Calculated properties

MoWS₃Te (R3m), neutral S on the Mo site, 24-atom cell by DFT (r2SCAN) => theoretical HOMO-LUMO gap 0.000 eV
Zn₉Au₂Ca₃ (C2/m), neutral Zn vacancy defect (9-fold site), 28-atom cell, from the pure elements by hybrid DFT (HSE06) (remark: doubtful: it includes the strain energy of another functional's geometry) => energy of formation 0.69 eV
RhPCl₂ (P3m1), two-dimensional (2D) nanosheet, 2 layers by optB86b-vdW (remark: doubtful) => electron affinity 5.81 eV
IrTiSr (P4/nmm), vanadium substitutional on Ti, 1 in 8 by PET-OMat-S (machine-learned potential) => substitutional energy 0.91 eV
In₃Sc₂(100) slab (P4/m), 10.6 Å film by hybrid DFT (HSE06) => density of states within about 0.2 eV of the Fermi energy 0.581 states/eV per atom
Al₄InAs₂Sb₃(010) slab (Cm), 8.5 Å film by HSE12 => ionisation energy 5.55 eV
WSi₂O₆(001) slab (C2/c), 4.8 Å film by DFT-LDA => theoretical bandgap energy 0.00 eV
CdAl₃Ti₁₂P₂ (P-6) by DFT (r2SCAN) => mean atomic volume 16.5 Å3/atom